Calculations on sodium scandium telluride (NaScTe2) (#166) (using the NaLuTe2 cell parameters) with PBEsol+U yield a computed minimum direct band gap of 1.245 eV.

Calculations on In5 K7 O16 Sb4 (#3) with DFT (PBEsol) yield a computed minimum direct band gap of 0.646 eV.

Calculations on the Ti-Pt-Al compound TiPt2Al4 (#166) with OFR2 yield a density of states within about 0.2 eV of the Fermi energy of 0.527 states/eV per atom, a spin polarization near the Fermi level of 62.87 % and a largest local magnetic moment (spin contribution) of 0.655 Bohr magnetons.

Calculations on the Zr-Ru-Ni compound Zr2Ru3Ni (#166) with BEEF-vdW yield a ΔE_f of -0.38 eV atom⁻¹.

With DFT-LDA, we obtain for ZrTiSe3Te (Cm) (-2% biaxial strain in the (100) plane) a density of states within about 0.2 eV of the Fermi energy of 0.261 states/eV per atom.

Calculations on TiSeTe (P21/m) with rev-vdW-DF2 yield a volume of 24.3 Å³/atom.

With rMS-RPBEl, we obtain for lutetium scandium antimonide (Lu3ScSb4) (#221) (-3% [111] uniaxial strain) (remark: doubtful) a strain-induced change in total energy of 2.875 meV/atom.

Calculations on La2Te2HF (P-6m2) with rSCAN yield a computed energy band gap of 1.81 eV.

With r2SCAN meta-GGA, we obtain for Cr1 Mg1 O10 Si4 (#130) a computed energy band gap of 2.76 eV.

With HSE06 hybrid DFT, we obtain for strontium iron aluminum selenide (SrFeAlSe4) (#125) (P = 3 GPa) a largest local magnetic moment (spin contribution) of 3.827 Bohr magnetons.

With r2SCAN+rVV10, we obtain for S1 Se4 Te1 W3 (#8) (P = 4 GPa) a computed minimum direct band gap of 1.602 eV.

With Hartree-Fock, we obtain for In1 Na4 S8 Sc1 Y2 (#12) ((100)-plane biaxial strain: +3%, cell clamped out of plane) a lowest photon energy hν with α ≥ 10 μm⁻¹ of 9.570 eV, a 589 nm reflectivity of 7.958 %, a refractive index n (λ = 589 nm) of 1.786, an optical constant k at λ = 589 nm of 0.000, a refractive index n (λ = 193 nm) of 1.952 and an optical constant k at λ = 193 nm of 0.000.